crystal  space group  case  measured  functional  remark  result
BeBr2  Ibam  neutral Br vacancy, 30-atom cell  -  r²SCAN+D3(BJ)  -  net spin moment of the cell 1 μB; largest spin moment on one atom 0.167 μB
alpha-TiNI  Pmmn  sheet, 1 layer  -  SCAN  -  electron affinity 5.40 eV
ordered GaP<sub>0.2</sub>As<sub>0.8</sub>  R3m  (11-20) slab, 7.9 Å slab  -  WC  doubtful: it includes the strain energy of another functional's geometry  surface energy 0.71 J/m²
NiAl<sub>3</sub>  C2/m  (010) slab, 6.9 Å slab  -  DFT-PBEsol  -  mean distance to the nearest neighbour 2.528 Å; distance between the film's outermost nuclei 5.761 Å; shortest distance between two atoms 2.403 Å
MnP-type CrP  -  (100) slab, 7.9 Å slab  -  DFT-PBEsol  doubtful  surface energy 2.89 J/m²
GdLuO<sub>3</sub>  P3m1  -  -  MACE-MPA-0 (machine-learned potential)  -  shear modulus (Hill average) 36.68 GPa; Young's modulus (Hill average) 101.8 GPa; elastic constant C11 251.4 GPa; elastic constant C12 154.4 GPa; elastic constant C13 101.6 GPa; elastic constant C33 187.2 GPa
B<sub>6</sub>N<sub>3</sub>As<sub>2</sub>P  P31m  -  -  PET-OMat-S (machine-learned potential)  -  longitudinal speed of sound in a polycrystal 9.037 km/s; transverse speed of sound in a polycrystal 5.264 km/s; elastic Debye temperature 820.6 K
MgZn<sub>2</sub>Se<sub>3</sub>  P3m1  (11-20) slab, 4.1 Å slab  -  DFT-r2SCAN  -  mean distance to the nearest neighbour 2.388 Å; distance between the film's outermost nuclei 2.611 Å; shortest distance between two atoms 2.354 Å
Bi4Te2Se  R-3m  (11-20) surface, 8.8 Å film  -  DFT-PBE  -  work function 3.92 eV
Mn3Sn  P63/mmc  (0001) surface, 8.5 Å film  -  DFT (LDA)  -  density of states within about 0.2 eV of the Fermi level 1.118 states/eV per atom; spin polarisation near the Fermi level -7.73 %; largest spin moment on one atom 3.200 μB
MgO  Fm-3m  (001) slab, 8.5 Å slab  MgO (Fm-3m): electron affinity = 0.85 eV  DFT-HSE06  -  electron affinity 1.48 eV
Zn3InGaO6  R3m  -  Zn3InGaO6 (amorphous): optical gap = 2.95 eV (298 K, nominal target composition, film Zn content differs, Tauc plot)  DFT-HSE06  -  calculated widest gap near the Fermi level 2.790 eV; calculated gap between filled and empty levels 2.790 eV